crystal & system & theory & remark & result \\
\hline
SiMe3(NEt2) adsorbed on amorphous Si3N4 with 4.3 NH2 and 4.3 NH per nm² & adsorbed without dissociation, 0.86/nm² & HSE06-D3//r2SCAN+rVV10 & not checked against measurements; one small patch, and a learned potential made the glass; the surface is metastable, as it has a lower form & adsorption energy (negative if bound) -0.87 eV \\
AlBr(ads) on Mo(111) & - & optB88-vdW//rev-vdW-DF2 & the same calculation in rev-vdW-DF2 missed its lab check; some starts fell apart, so it may be short-lived & adsorption energy E$_{ads}$ (negative = bound) -3.52 eV; energy of formation from Al(s), HBr(g) and H$_2$(g) -3.32 eV \\